We ran rev-vdW-DF2//r2SCAN+rVV10 on the reaction [C6H5N]H* + Hf(NMe2)4 → [C6H5N]Hf(NMe2)3* + HNMe2 (Hf(NMe2)4 = tetrakis(dimethylamido)hafnium) at a full inhibitor layer of aniline (bound by aniline + OH* → C6H6N* + H2O; 2.7 per nm²), less one molecule per cell, on a-TiO2 with an OH site density of 4.1 sites/nm² (1.46 nm² cell) (remark: not checked against measurements; one patch of a glass that a learned potential made) and found that its apparent barrier (transition state vs. separated reactants) is -0.41 eV, its activation barrier from the adsorbed state is 1.52 eV, its ΔE, separated reactants → adsorbed products is -1.13 eV and its reaction energy to the fully separated products, referenced to the separated reactants is -0.65 eV.
We ran ωB97M-V without VV10//ωB97X-D3(BJ) on gaseous Ag(CNMe) (name: (methyl isocyanide)silver) and found that its total dipole moment is 6.73 D.
We ran PBEsol on two layers of pseudomorphic Nb on W(110) (remark: the added element's arrangement is assumed) and found that its electron work function is 4.75 eV.
We ran HSE06 on r2SCAN geometries on an O atom (bonded to 2 In and 2 Ga; to 1 In and 2 Ga without the defect; 2.62 Å from the defect) at interstitial H (charge -1; as a hydroxyl; nearest metals In at 2.4 Å, Ga at 2.5 Å, In at 2.5 Å, In at 2.7 Å and Ga at 3.0 Å) in amorphous oxide of In and Ga in the atomic ratio 1:1 (remark: such values missed their lab check; a learned potential made the glass; metals trap two of the electrons, and in HSE06 such forms are almost never as stable as charge +1; includes a lasting rearrangement of the glass) and found that its ¹⁷O QCC (C_Q) is 4.07 MHz.
When a surface Al atom (bonded to 2 Al, and to O and Mo of the adsorbate; 2.2 Å above the adsorbate-free surface's top heavy atom) beside the adsorbed product of the step MoO2Cl* → MoO2* + Cl* (earlier: MoO2Cl2 dissociates at its bond to Cl) on adsorbate-free Al(111) (coverage 0.91 per nm²) is calculated with r2SCAN+rVV10 (remark: the product may have lower forms), the shortest Al–Al bond length is 2.72 Å, the length of the longest aluminum–aluminum bond is 2.80 Å, the Al–O bond length to the adsorbate is 1.72 Å and the Al–Mo bond length to the adsorbate is 2.82 Å.
We ran r2SCAN-D4//ωB97X-D3(BJ) on the protonolysis reaction Rh(CH2CHCH2)3(g) + HCOOH(g) → Rh(CH2CHCH2)2(HCOO)(g) + CH3CHCH2(g) (remark: the same calculation in ωB97M-V missed its lab check on activation energies; part of the path wasn't followed, so the barrier may be higher) and found that its 298 K activation enthalpy for the singlet channel measured from the separated-reactant asymptote is 39.4 kJ/mol.
When the 4-formula-unit perovskite SrTiO3 cell containing 1 Ca in place of Ti and 1 vacant O site (lowest arrangement found, stress-free, space group Cm, pseudocubic axes a ≤ b ≤ c) is calculated with LDA (remark: not checked against measurements; the perovskite cell is partly reconstructed; an anion lies between two sites, so this means little; omits the quantum motion that keeps real SrTiO3 non-polar; includes local shifts around the defects), the average polar displacement of Ti along a is 0.175 Å, the average polar displacement of Ti along b is 0.013 Å and the mean polar displacement Δ_Ti along c is 0.175 Å.
We ran rev-vdW-DF2 on Rh(CH2CHCH2)2(CH2CHCH)* dissociation into Rh(CH2CHCH2)2* and CH2CHCH* on Rh(111) (remark: this method puts whole depositions too far uphill) and found that its ΔE_rxn (species adsorbed separately) is -0.10 eV.
When the gas-phase reaction Hf(OH)4 → Hf(OH)3 + OH is calculated with CCSD(T)//PBE0-D3(BJ) (remark: not checked against measurements), the bond dissociation enthalpy (BDE) at 298 K is 543.1 kJ/mol.
When the band of the umbrella of SiH3 bonded to Si (2 modes per cell) at the reacting site after the step Si2H6(g) → SiH3* + SiH3* (at an adatom and the nearest rest atom (bare Si and bare Si)) on clean Si(111)-2×2 with adatoms (1.5 nm² cell) is calculated with PBEsol (remark: not checked against measurements; the product may have lower forms), the absolute IR intensity A per cell (E-field perpendicular to the surface) is 230 km/mol.
When a Zn atom (neighbours O at 1.94, 1.97, 1.99 and 2.02 Å; nearest metal Ga at 2.86 Å; 2.21 Å from the defect) at interstitial H (charge +1; as a hydroxyl; nearest metals Zn at 2.2 Å, Zn at 2.4 Å, Zn at 2.4 Å, Ga at 2.6 Å and Zn at 2.8 Å) in non-crystalline In–Ga–Zn oxide with [In]:[Ga]:[Zn] = 1:3:6 is calculated with LAK on r2SCAN geometries (remark: such values missed their lab check; a learned potential made the glass; includes a lasting rearrangement of the glass), the ⁶⁷Zn NQCC (C_Q) is 16.3 MHz and the quadrupolar asymmetry parameter ηQ is 0.73.
When La-doped ferroelectric orthorhombic ZrO2 (Pca2_1, 12.5% of cation sites) with charge-compensating vacancies on 3.12% of the O sites and the dopants successively filling adjacent cation planes perpendicular to the a axis (stress-free, Zr28La4O62 cell, single domain, axis 1 the long one and 3 along the polarization as counted from fluorite) is calculated with r2SCAN (remark: not checked against measurements; a more distorted form of the stress-free polar phase is lower), the elastic modulus C44 is 59 GPa, the elastic modulus C55 is 51 GPa and the elastic modulus C66 is 65 GPa.
When the gas-phase dissociative ionization e⁻ + CuCl(OH2) → Cu(OH2) + Cl⁺ + 2 e⁻ is calculated with B2GP-PLYP-D3(BJ)//ωB97X-D3(BJ) (remark: not checked against measurements), the thermochemical threshold Eth(0 K) is 17.60 eV.
When NaCl-type GaN with 12.5% Mg and 12.5% Ti substitution on the cation sublattice (stress-free, one quasi-random Ga36Mg6Ti6N48 cell) is calculated with LDA (remark: the same calculation in r2SCAN+rVV10 missed its lab check), the energy above the wurtzite phase is 502.0 meV per formula unit.
We ran HSE06 on r2SCAN geometries on a Ga atom (bonded to 4 O at 1.81 to 1.91 Å) in amorphous oxide of Ga and Zn in the atomic ratio 1:5 (defect-free, quenched sample 1) (remark: such values missed their lab check; a learned potential made the glass) and found that its gallium-71 quadrupolar coupling C_Q is 15.1 MHz.
We ran rev-vdW-DF2 on Si(CH3)3(OC(CH3)(CHC(CH3)(O))) adsorbed on Mo(110) (remark: this method missed its lab check on binding energies) and found that its free energy of adsorption with harmonic vibrational contributions at 200 °C and 10 Pa is -1.75 eV, its free energy of adsorption with harmonic vibrational contributions at 300 °C and 10 Pa is -1.40 eV and its free energy of adsorption with harmonic vibrational contributions at 400 °C and 10 Pa is -1.05 eV.